DFT results

At the DFT-PBEsol level, TiO₂-B (+1.5% uniaxial strain along [001]) shows a strain energy Es of 1.653 meV per atom and a longitudinal stress in uniaxial tension (+) or compression (−) of 2.962 GPa.

At the DFT (LDA) level, Mg2SeTe (space group P3m1) (-0.5% biaxial strain in the (0001) plane) shows a strain energy Es of 0.335 meV per atom and an average in-plane stress (σxx + σyy)/2 (tensile > 0) of -0.347 GPa.